Au2Ge2Bi (I4/mmm) / DFT (r2SCAN) / states at the Fermi level 0.34 per eV per atom
ScNiAs2 (P4/nmm) / DFT (r2SCAN) / interband ε2 (0.5 eV) 126 / interband ε2 (0.75 eV) 66 / interband ε2 (1 eV) 42 / interband ε2 (1.25 eV) 25 / interband ε2 (1.5 eV) 18 / interband ε2 (2 eV) 16
orthorhombic ScY3CSb2 (Immm) / DFT (r2SCAN) / elastic constant (C11) 160 GPa / elastic constant (C12) 32.8 GPa / elastic constant (C13) 46.8 GPa / elastic constant (C22) 158 GPa / elastic constant (C23) 35.1 GPa / elastic constant (C33) 161 GPa
monoclinic AlInSr (C2/m) / DFT (r2SCAN) / quadrupole coupling size (In) 65.2 MHz / highest NQR line (In) 10.8 MHz / field gradient Vzz (Al) -0.83 ×10²¹ V/m² / field gradient's asymmetry (Al) 0.38 / quadrupole coupling size (Al) 2.94 MHz / highest NQR line (Al) 0.858 MHz
monoclinic Al4Pd2Sr3 (C2/m) / DFT (r2SCAN) / width of hyperbolic range 0.00 eV / mean interband ε2 from 800 to 2500 nm 35
tetragonal Al3Ir2Fe (P4/mmm) / DFT (r2SCAN) / nearest neighbours (Fe–Al) 2.47 Å / nearest neighbours (Ir–Al) 2.57 Å
tetragonal MnNiMg14O16 (P4/mmm) / r2SCAN+U / electron density of states mass 14 m_e / effective density of conduction states at 300 K 1.3e+21 per cm³ / distance to the next conduction band of its spin 0.05 eV / hole mass 3.0 m_e / hole density of states mass 5.3 m_e / effective density of valence states at 300 K 3e+20 per cm³
tetragonal Ga10NiLa2 (I4/mmm) / DFT (r2SCAN) / electrons per atom (filled shells, La 5d) 2.1 / band centre from the Fermi level (filled shells, La 5d) -2.94 eV / electrons per atom (filled shells, La 4f) 0.2 / band centre from the Fermi level (filled shells, La 4f) -1.52 eV / electrons per atom (filled shells, Ni 3d) 8.9 / band centre from the Fermi level (filled shells, Ni 3d) -2.22 eV
rhombohedral SnIn4BiS8 (R3m) / r2SCAN+rVV10 / mean Bader charge (Bi) 1.39 e / mean Bader charge (In) 1.33 e / mean Bader charge (Sn) 1.05 e / mean Bader charge (S) -0.97 e
Mg6Cu2In (Immm) / DFT (r2SCAN) / volume 19.7 Å³ per atom
monoclinic Ga2MgTeSe6 (C2/c) / r2SCAN+rVV10 / electrons per atom (filled shells, Ga 4s) 1.0 / band centre from the valence band top (filled shells, Ga 4s) -7.46 eV / electrons per atom (filled shells, Ga 4p) 1.7 / electrons per atom (filled shells, Te 5s) 1.9 / band centre from the valence band top (filled shells, Te 5s) -11.85 eV / electrons per atom (filled shells, Te 5p) 3.2
monoclinic C7H5FeNO5 (P2_1/c) / r2SCAN+rVV10 / electron density of states mass 5.0 m_e / effective density of conduction states at 300 K 2.8e+20 per cm³ / distance to the next conduction band of its spin 0.00 eV / distance to the conduction bottom of the other spin 0.23 eV / hole mass 18 m_e / hole density of states mass 9.7 m_e